{"formula": "Ti(OEt)4 adsorbed on hydroxylated α-Al2O3(0001), with 15.3 bridging OH per nm²", "case": "not dissociated, surface concentration 0.73E14 cm-2", "xc": "HSE06-D3//r2SCAN+rVV10", "remark": "not checked against measurements; counts from the monomer, though the vapour can be largely dimers", "adsorption energy (negative if bound) [eV]": -1.71}
{"formula": "HfCp(NMe2)3 adsorbed on amorphous SiO2 with 4.1 Si-CH3 per nm²", "case": "not dissociated, surface concentration 0.69E14 cm-2", "xc": "ωB97M-V//r2SCAN+rVV10", "remark": "not checked against measurements; one small patch, and a learned potential made the glass", "adsorption energy (negative if bound) [eV]": -0.85}
{"formula": "SiH3(NMe2) adsorbed on amorphous HfO2 with 6.7 OH per nm²", "case": "not dissociated, surface concentration 0.84E14 cm-2", "xc": "RPA+rSE@PBEsol//r2SCAN+rVV10", "remark": "not checked against measurements; one small patch, and a learned potential made the glass", "adsorption energy (negative if bound) [eV]": -1.12}
{"formula": "Al(C2H5)3 adsorbed on Al/Ir-terminated IrAl(110)", "xc": "optB88-vdW//rev-vdW-DF2", "remark": "the same calculation in rev-vdW-DF2 missed its lab check; a bond is so stretched that an adsorbate may be little more than its pieces; some starts fell apart, so it may be short-lived", "adsorption energy (negative if bound) [eV]": -2.05, "formation energy (against Al(s), CH4(g) and H2(g)) [eV]": 2.15}
{"formula": "atomic F adsorbed on θ-TaN(0001), with a full layer of NH in the places of the next N", "case": "coverage of 1.12 nm⁻²", "xc": "RPA@PBEsol//r2SCAN+rVV10", "remark": "not checked against measurements; an idealized termination; at best metastable, as a reacted form is lower in r2SCAN+rVV10; a bond of the surface opens", "adsorption energy (negative if bound) [eV]": -2.59}
{"formula": "SiHCl3 on the (0001) surface of ruthenium", "xc": "rev-vdW-DF2", "remark": "this method missed its lab check; some starts fell apart, so it may be short-lived", "adsorption energy (negative if bound) [eV]": -0.57, "formation energy (against HCl(g), SiH4(g) and H2(g)) [eV]": -2.99}
{"formula": "N2O/OH:4H-SiC(0001), with each top-layer Si bonded to a single OH", "case": "not dissociated, surface concentration 1.02E14 cm-2", "xc": "r2SCAN+rVV10", "remark": "not checked against measurements; an idealized termination", "adsorption energy (negative if bound) [eV]": -0.23}
{"formula": "CH3CHO adsorbed on Ni/Si-terminated NiSi(111)", "xc": "rev-vdW-DF2", "remark": "this method missed its lab check", "adsorption energy (negative if bound) [eV]": -2.02, "formation energy (against CH4(g), H2O(g) and H2(g)) [eV]": 0.53}
{"formula": "atomic S adsorbed on Si(111), with one H on each top Si atom", "case": "coverage 0.87 per nm²", "xc": "r2SCAN+rVV10", "remark": "not checked against measurements; at best metastable, as a reacted form is lower in r2SCAN+rVV10; a bond of the surface opens", "adsorption energy (negative if bound) [eV]": -3.05}
{"formula": "CH2F2 adsorbed on the clean Si-Co-Si-terminated CoSi2(111) surface", "case": "not dissociated, surface concentration 0.91E14 cm-2", "xc": "rev-vdW-DF2", "remark": "not checked against measurements", "adsorption energy (negative if bound) [eV]": -0.18}
{"formula": "AlMe3 adsorbed on AlN(0001), with NH2 on three in four of the top Al atoms and NH3 on the rest", "case": "coverage 1.00 per nm², intact", "xc": "RPA+rSE@PBEsol//r2SCAN+rVV10", "remark": "not checked against measurements; the slab has an unscreened polarization field; counts from the monomer, though the vapour can be largely dimers", "adsorption energy (negative if bound) [eV]": -1.06}
{"formula": "MoOF2 adsorbed on Mo(111)", "xc": "optB88-vdW//rev-vdW-DF2", "remark": "the same calculation in rev-vdW-DF2 missed its lab check", "adsorption energy (negative if bound) [eV]": -5.95, "formation energy (against Mo(s), HF(g), H2O(g) and H2(g)) [eV]": -4.87}
{"formula": "C2H6 on Ni-terminated δ-Ni2Si(100), axes b < a < c", "xc": "RPBE//rev-vdW-DF2", "remark": "the same calculation in rev-vdW-DF2 missed its lab check", "adsorption energy (negative if bound) [eV]": 0.08, "formation energy (against CH4(g) and H2(g)) [eV]": 0.90}
{"formula": "SiMe3(NHSiMe3) adsorbed on β-Si3N4(0001) with 6.0 OH and 6.0 NH per nm²", "case": "not dissociated, surface concentration 0.67E14 cm-2", "xc": "HSE06-D3//r2SCAN+rVV10", "remark": "not checked against measurements; the surface is metastable, as it has a lower form", "adsorption energy (negative if bound) [eV]": -0.94}
{"formula": "Co/Si-terminated CoSi(100) with adsorbed O2", "xc": "rev-vdW-DF2", "remark": "this method missed its lab check; some starts fell apart, so it may be short-lived", "adsorption energy (negative if bound) [eV]": -2.32, "formation energy (against H2O(g) and H2(g)) [eV]": 2.53}